[PBE] AlScBi2O6 (P-6m2): formation energy per atom = -1.99 eV atom⁻¹
[MACE-MPA-0 (machine-learned potential)] WSeTe (P63mc) (remark: doubtful: it includes the strain energy of another functional's geometry): formation energy per atom = -0.32 eV atom⁻¹
[PBEsol] Al3Ru2Ti3 (Pmm2) (remark: doubtful: it includes the strain energy of another functional's geometry): formation energy per atom = -0.48 eV atom⁻¹
[PBE] Al4Ga2NP5 (P3m1) (remark: doubtful: it includes the strain energy of another functional's geometry): formation energy per atom = -0.47 eV atom⁻¹
[LDA] ScGe2SbTe5 (P3m1) (remark: doubtful: it includes the strain energy of another functional's geometry): formation energy per atom = -0.39 eV atom⁻¹
[PW91] Pb2ZrRuO6 (P4/mmm) (remark: doubtful: it includes the strain energy of another functional's geometry): formation energy per atom = -1.70 eV atom⁻¹
[r2SCAN] La2TiN2S2 (P-6m2): formation energy per atom = -1.47 eV atom⁻¹
[PBE] CoNi2Cu (P-6m2): formation energy per atom = 0.02 eV atom⁻¹
[PBE] Ta2ZrC3 (Cmcm) (remark: doubtful: it includes the strain energy of another functional's geometry): formation energy per atom = -0.77 eV atom⁻¹
[LDA] SnHgAu2 (P-6m2): formation energy per atom = -0.10 eV atom⁻¹
[r2SCAN] VSiC2 (P63mc): formation energy per atom = -0.02 eV atom⁻¹
[PBEsol] Au4TiS4 (I-42m): formation energy per atom = -0.27 eV atom⁻¹
[PET-OMat-S (machine-learned potential)] PdPtNb6 (P4/mmm): formation energy per atom = -0.20 eV atom⁻¹
[PET-OMat-S (machine-learned potential)] Y2GeMoS8 (I-4m2): formation energy per atom = -1.01 eV atom⁻¹
[vdW-DF-cx] Mn3TiO6 (R3) (remark: doubtful: it includes the strain energy of another functional's geometry): formation energy per atom = -2.20 eV atom⁻¹
[PBE] Hf2ZrTi2N5 (R-3m): formation energy per atom = -1.72 eV atom⁻¹
[PBEsol] In2S2Te (I4/mmm): formation energy per atom = -0.12 eV atom⁻¹
[PBE] Pt4Ge3Si3 (P-6m2): formation energy per atom = -0.42 eV atom⁻¹
[PBEsol] Al2TeSe, isolated sheet: formation energy per atom = -0.46 eV atom⁻¹
[r2SCAN] L12 Ni3Mn (Pm-3m): formation energy per atom = -0.21 eV atom⁻¹
[PBE] FeMnO3 (R-3): formation energy per atom = -1.46 eV atom⁻¹
[PBEsol] ZrHfN2 (P4/mmm): formation energy per atom = -1.96 eV atom⁻¹
[PET-MAD-S 1.6 (machine-learned potential)] ScAuZn (P63/mmc): formation energy per atom = -0.68 eV atom⁻¹
[LDA] Cd4GeS6 (Cc) (remark: doubtful: it includes the strain energy of another functional's geometry): formation energy per atom = -0.60 eV atom⁻¹
[PBEsol] SiC (P-6m2): formation energy per atom = -0.09 eV atom⁻¹ [experimental value: SiC (phase not stated): formation enthalpy -65.3 kJ/mol (298 K, marked uncertain)]
[AM05] Al2ScLaO6 (I-42m) (remark: doubtful: it includes the strain energy of another functional's geometry): formation energy per atom = -3.22 eV atom⁻¹
[PBEsol] Al6CoRu3 (P3m1): formation energy per atom = -0.41 eV atom⁻¹
[SevenNet-l3i5 (machine-learned potential)] FeNi (R-3m): formation energy per atom = -0.04 eV atom⁻¹
[SevenNet-l3i5 (machine-learned potential)] SnZrTe4 (P-4m2): formation energy per atom = -0.39 eV atom⁻¹
[PBE+D3(BJ)] V2SSe3 (P3m1): formation energy per atom = -0.76 eV atom⁻¹
[r2SCAN] NbRuPb2O6 (P4/mcc) (remark: doubtful: it includes the strain energy of another functional's geometry): formation energy per atom = -1.76 eV atom⁻¹
[LDA] Ni6Pt (C2/m), ferromagnetic order: formation energy per atom = 0.00 eV atom⁻¹